First-principles data

[SevenNet-l3i5+D3(BJ) (machine-learned potential)] BaGeAs2O8 (space group #12), ε_biax = -1% in the (001) plane (remark: without LO-TO splitting): highest zone-center phonon frequency = 887 cm-1
[PBEsol+D3(BJ)-ATM] CuPd2Sn (space group #225), using the HfPd2Sn cell parameters (remark: without LO-TO splitting): highest zone-center phonon frequency = 135 cm-1